Calculated properties

Zr3NbSe8 (R-3m); r2SCAN (remark: the magnetic order is undecided); maximum local magnetic moment 0.49 Bohr magnetons; magnetization 0.00 T; absolute DOS spin polarization at EF 0.00 %; lowest energy among non-FM spin configurations, referenced to FM -4 meV per magnetic atom
HfTe4(001) slab (No. 11); r2SCAN; ionization potential 4.6 eV
SiC6P2H18Cl4 (No. 14); r²SCAN+rVV10; density ρ 1.59 g/cm3; energy relative to competing phases 3 meV/atom; atomisation energy per atom 3.83 eV atom⁻¹
In5SnSb3Te (No. 1), interstitial arsenic; a hydrogen-like model (on r²SCAN+rVV10's band mass) (remark: a hydrogen-like estimate); donor level below the CBM (HSE06) 0.00 eV; deepest defect level from the nearest band edge (HSE06) 0.00 eV
magnesium germanium diarsenide (MgGeAs2) (No. 122); the study of doping limits (r²SCAN, against HSE06's band edges); n-type doping limit (E_CBM − EF) 0.10 eV; p-type pinning level E_pin − E_VBM 0.15 eV; min(n-type doping limit below CBM, p-type doping limit above VBM) 0.10 eV
spinel sodium wolframate; r2SCAN; calculated Eg^dir 5.74 eV
Ti4CN3 (No. 166); r2SCAN; r2SCAN full-QHA average linear CTE at room temperature 7.3 10⁻⁶/K; proportion of the positive part of the thermal expansion coefficient α at room temperature cancelled by phonons with Grüneisen parameter γ < 0, from the r2SCAN functional 0.00 %
gadolinium zirconate pyrochlore; HSE06; total magnetic moment per atom 0.0 μB/atom
NbPd4Pt4 (I4/mmm), interstitial C; r2SCAN; binding energy for single-C insertion -1.62 eV; V(host + one C atom) − V(host) 9.3 Å³; M_tot(host cell + one C atom) − M_tot(host cell) 0.00 Bohr magnetons
WTe16Se7O56 (No. 8); HSE06+D3; calculated band gap Eg 4.6 eV
G-phase Ti6Ni16Ge7; r2SCAN; calculated band gap Eg 0.0 eV
alpha-BaZn2As2; the study of doping limits (r²SCAN, against HSE06's band edges); n-type doping limit (E_CBM − EF) 0.003 eV; p-type pinning level E_pin − E_VBM -0.90 eV
TiW2Re(112) slab (No. 71); PBEsol; work function 4.8 eV
Sc7In8NbF48 (No. 148); HSE06; calculated band gap Eg 2.2 eV
BiCuPdS3 (No. 19); QSGW; minimum direct band gap (QSGW) 1.30 eV
Bi3InS6 (No. 11); HSE06+D3; total magnetic moment per atom 0.0 μB/atom
Hf3Si2 (P4/mbm), (100) surface; PBEsol; work function 3.8 eV
Ti3Cu4 (I4/mmm), (001) surface; RPBE; DFT (RPBE) adsorption energy for H* -0.49 eV
neodymium oxide chloride (NdOCl) (No. 129), (001) facet; r²SCAN+rVV10 (remark: 4f levels left out); ionization potential 7.5 eV
Nb3Co3C (No. 227); PBEsol; bulk modulus B 254 GPa
RbTbSe4 (No. 125); HSE06 (remark: 4f levels left out); calculated Eg^dir 2.11 eV; calculated band gap including spin-orbit coupling 1.25 eV
4H-Ge (P63/mmc); HSE06 with spin-orbit coupling where it matters, averaged at 300 K, over all directions; HSE06 mean hole effective mass mh* 0.30 m_0 [experiment: Ge (Fd-3m): hole mass 0.28 m_e (298 K)]
BaAu4Sn12 (Im-3); r2SCAN; bulk modulus B 67 GPa
CaCoC2(102) slab (No. 38); r2SCAN; E_surf 1.2 J m-2
LuInO3 (No. 185); r²SCAN (on a learned potential's structures, which DFT didn't relax again where its forces were small, with any size correction from that potential's own relaxations) (remark: here with no correction for the supercell's size); Em (H_i, lowest-barrier path) 0.65 eV
LaRh2B2 (No. 70); r2SCAN; total magnetic moment per atom 0.0 μB/atom
YbPtSb(210) slab (No. 216); r²SCAN+rVV10; E_surf 1.4 J m-2
Pb6Se5 (No. 12); r²SCAN+rVV10; shear modulus μ 17 GPa; Young's modulus E 46 GPa
HfZr4O (No. 15), interstitial helium; r2SCAN; binding energy for single-He insertion -2.43 eV; V(host + one He atom) − V(host) 6.3 Å³; M_tot(host cell + one He atom) − M_tot(host cell) 0.00 Bohr magnetons
ordered Ta0.5Nb0.5C(10-14) slab (No. 166); r²SCAN+rVV10; E_surf 2.0 J m-2
ordered Mg1.5Hg0.5Ag (No. 123); r²SCAN+rVV10; bulk modulus B 70 GPa
InGaO2 (Ima2); r2SCAN; total magnetic moment per atom 0.0 μB/atom